Calculated properties

BiNiSc (space group F-43m) (in the ScNiSb lattice) was studied in MACE-MPA-0 (machine-learned potential), where its modulus of rigidity (Hill average) equals 61.97 GPa, its VRH Young's modulus equals 161.6 GPa, its c11 equals 227.6 GPa, its c12 equals 92.07 GPa, its c44 equals 58.37 GPa and its isotropic Poisson ratio (VRH) equals 0.304.

Within MACE-MPA-0+D3(BJ) (machine-learned potential), Cd4S5SeZn2 (space group P3m1) is found to have a modulus of rigidity (Hill average) of 14.63 GPa, a VRH Young's modulus of 40.51 GPa, a c11 of 82.34 GPa, a c12 of 43.79 GPa, a c13 of 42.08 GPa and a c33 of 106.8 GPa.

Within MACE-MPA-0 (machine-learned potential), Mo7Nb (space group Im-3m) is found to have a modulus of rigidity (Hill average) of 107.4 GPa, a VRH Young's modulus of 287.5 GPa, a c11 of 517.2 GPa, a c12 of 187.3 GPa, a c44 of 80.03 GPa and an isotropic Poisson ratio (VRH) of 0.339.

InNi4Si (space group P-6m2) was studied in SevenNet-l3i5 (machine-learned potential), where its modulus of rigidity (Hill average) equals 17.65 GPa, its VRH Young's modulus equals 51.05 GPa, its c11 equals 211.4 GPa, its c12 equals 204.3 GPa, its c13 equals 86.96 GPa and its c33 equals 261.1 GPa.